First-principles data

formula & symmetry & system & method & remark & result \\
\hline
ZnInGaO4 (IGZO) & #160 & Ir dopant on an In site (Ir_In) & DD-RSH-CAM & - & zero-phonon line (ZPL) for electron capture at q = +2 2.70 eV; structural relaxation energy after a defect of charge +2 captures an electron 0.93 eV; mean phonon energy of the q → q − 1 electron-capture transition with q = +2 74 meV; HR factor S, lower limit (e⁻ capture, charge state +2) 12.7; classical electron capture barrier for charge state +2 0.83 eV; Eem (radiative e⁻ capture, initial charge +2) 1.76 eV \\
zinc-blende GaP & F-43m & Ru on Ga's site & r²SCAN with HSE06 band edges & - & ZPL (h⁺ capture at q = -1) 1.40 eV; reorganization energy for hole capture by the q = -1 defect 0.23 eV; ⟨ħω⟩ (h⁺ capture, initial q = -1) 29 meV; lower limit on the Huang–Rhys factor for hole capture by a center of charge -1 8.1; classical barrier for nonradiative hole capture in charge state -1 1.47 eV; spectral width of the emission at room temperature (h⁺ capture, initial q = -1) 0.27 eV \\
bixbyite yttrium(III) oxide & - & Ti interstitial defect (Ti_i) & HSE06 & a lower state may be missing; this method missed its lab check on levels & ZPL (h⁺ capture at q = +2) 3.01 eV; reorganization energy for hole capture by the q = +2 defect 1.22 eV; ⟨ħω⟩ (h⁺ capture, initial q = +2) 56 meV; lower limit on the Huang–Rhys factor for hole capture by a center of charge +2 21.6; classical barrier for nonradiative hole capture in charge state +2 0.65 eV; vertical emission energy for radiative hole capture by the +2 state 1.79 eV \\
4H-carborundum & #186 & Cr dopant on a Si site (Cr_Si), on the 2b site with 4 C neighbours at a mean 1.89 Å & DD-RSH-CAM & this method missed its lab check on levels & ZPL (h⁺ capture at q = -1) 2.23 eV; reorganization energy for hole capture by the q = -1 defect 0.43 eV; ⟨ħω⟩ (h⁺ capture, initial q = -1) 85 meV; lower limit on the Huang–Rhys factor for hole capture by a center of charge -1 5.1; classical barrier for nonradiative hole capture in charge state -1 1.86 eV; vertical emission energy for radiative hole capture by the -1 state 1.80 eV \\
CuAu-ordered AlGaAs2 & #115 & Ta dopant on a Ga site (Ta_Ga), an ordered alloy & r²SCAN with HSE06 band edges & - & zero-phonon line (ZPL) for electron capture at q = +1 1.00 eV; structural relaxation energy after a defect of charge +1 captures an electron 0.12 eV; mean phonon energy of the q → q − 1 electron-capture transition with q = +1 34 meV; HR factor S, lower limit (e⁻ capture, charge state +1) 3.5; classical electron capture barrier for charge state +1 1.61 eV; free-to-bound emission linewidth at room temperature (electron capture in charge state +1) 0.20 eV \\
cubic indium sesquioxide & - & Na dopant on an In site (Na_In), on the 24d site with 6 O neighbours at a mean 2.19 Å & HSE06 & - & zero-phonon line (ZPL) for electron capture at q = +1 1.36 eV; structural relaxation energy after a defect of charge +1 captures an electron 1.44 eV; mean phonon energy of the q → q − 1 electron-capture transition with q = +1 98 meV; HR factor S, lower limit (e⁻ capture, charge state +1) 14.7; classical electron capture barrier for charge state +1 0.00 eV \\
wurtzite GaN & P63mc & Ag on Ga's site & HSE06 & - & zero-phonon line (ZPL) for electron capture at q = -1 1.38 eV; structural relaxation energy after a defect of charge -1 captures an electron 0.42 eV; mean phonon energy of the q → q − 1 electron-capture transition with q = -1 68 meV; HR factor S, lower limit (e⁻ capture, charge state -1) 6.1; classical electron capture barrier for charge state -1 0.56 eV; Eem (radiative e⁻ capture, initial charge -1) 0.97 eV \\
alpha-aluminum trifluoride & - & Zr dopant on an Al site (Zr_Al) & DD-RSH-CAM & this method missed its lab check on levels & ZPL (h⁺ capture at q = 0) 10.52 eV; reorganization energy for hole capture by the q = 0 defect 1.54 eV; ⟨ħω⟩ (h⁺ capture, initial q = 0) 85 meV; lower limit on the Huang–Rhys factor for hole capture by a center of charge 0 18.0; classical barrier for nonradiative hole capture in charge state 0 13.12 eV; vertical emission energy for radiative hole capture by the 0 state 8.98 eV \\
α-aluminium oxide & #167 & Ag dopant on an Al site (Ag_Al) & DD-RSH-CAM & - & zero-phonon line (ZPL) for electron capture at q = -1 5.17 eV; structural relaxation energy after a defect of charge -1 captures an electron 1.54 eV; mean phonon energy of the q → q − 1 electron-capture transition with q = -1 79 meV; HR factor S, lower limit (e⁻ capture, charge state -1) 19.6; classical electron capture barrier for charge state -1 2.13 eV; Eem (radiative e⁻ capture, initial charge -1) 3.63 eV \\
HfZrO4 (hafnium zirconate) & #65 & Ti interstitial defect (Ti_i) & DD-RSH-CAM & a lower state may be missing; this method missed its lab check on levels & ZPL (h⁺ capture at q = +3) 3.42 eV; reorganization energy for hole capture by the q = +3 defect 1.30 eV; ⟨ħω⟩ (h⁺ capture, initial q = +3) 75 meV; lower limit on the Huang–Rhys factor for hole capture by a center of charge +3 17.3; classical barrier for nonradiative hole capture in charge state +3 0.87 eV; vertical emission energy for radiative hole capture by the +3 state 2.12 eV \\
2H-MoS2 & P63/mmc & Bi on Mo's site & r²SCAN+rVV10 with HSE06 band edges & this method missed its lab check on levels & zero-phonon line (ZPL) for electron capture at q = 0 0.93 eV; structural relaxation energy after a defect of charge 0 captures an electron 0.02 eV; free-to-bound emission linewidth at room temperature (electron capture in charge state 0) 0.08 eV \\
wurtzite aluminium nitride & - & Ni interstitial defect (Ni_i) & DD-RSH-CAM & a lower state may be missing; this method missed its lab check on levels & ZPL (h⁺ capture at q = +1) 3.25 eV; reorganization energy for hole capture by the q = +1 defect 1.06 eV; ⟨ħω⟩ (h⁺ capture, initial q = +1) 79 meV; lower limit on the Huang–Rhys factor for hole capture by a center of charge +1 13.4; classical barrier for nonradiative hole capture in charge state +1 1.14 eV; vertical emission energy for radiative hole capture by the +1 state 2.19 eV \\